Calculated properties

According to vdW-DF-cx, the (11-20) face of NiCoLa2O6 (R-3, No. 148) (10.9 Å film) (remark: doubtful) has a work function of 5.18 eV.
At the HSE06 level, the (11-20) face of ordered Hf0.5Zr0.5Pd2In (P-6m2, No. 187) (11.2 Å film) shows a work function of 4.29 eV.
According to MS-B86bl, the (110) surface of Au3Sn2Sb (C2/c) (13.1 Å film) has a work function of 4.29 eV.
According to LDA, the (010) face of Sc4NS (C2/m, No. 12) (5.0 Å film) has a work function of 3.19 eV.
According to r²SCAN, the (10-11) face of Sn4CuPd2 (R-3m, No. 166) (7.4 Å film) has a work function of 4.38 eV.
According to MS-PBEl, a 2D sheet of SnPd5Se2 has a work function of 4.74 eV.
At the HISS level, the (100) face of ordered Mn2Ga0.5Al0.5 (Cmmm, No. 65) (3.9 Å film) shows a work function of 4.48 eV.
According to r²SCAN, the (100) surface of WPt3 (Pmmn) (9.1 Å film) has a work function of 5.37 eV.
According to LDA, the (001) face of VTiGe (Pnma, No. 62) (16.0 Å film) has a work function of 4.47 eV.
At the r²SCAN level, the (010) surface of Rb2WF4Cl2 (C2/m) (12.3 Å film) shows a work function of 2.73 eV.
At the r²SCAN level, a (110)-oriented film of CaP3 (calcium triphosphide) (about 11 Å thick) shows a work function of 4.02 eV.
According to r2SCAN+SOC, the (11-20) face of ZnAg2Sr (R-3m, No. 166) (6.8 Å film) has a work function of 3.50 eV.
According to PBEsol, a (101)-oriented film of In3Sr2Ba (about 8 Å thick ({310} on the underlying cubic axes), with Ga for the outermost In) has a work function of 2.94 eV.
According to vdW-DF-cx, the (110) surface of Hf2FePtSb2 (I-42d) (8.8 Å film) has a work function of 3.90 eV.
According to r²SCAN, the (110) face of AlCuNi2 (Pmmm, No. 47) (8.2 Å film) has a work function of 4.90 eV.
According to PBEsol, a (100)-oriented film of PdLa3 (about 7 Å thick, with Y for the outermost La) has a work function of 3.07 eV.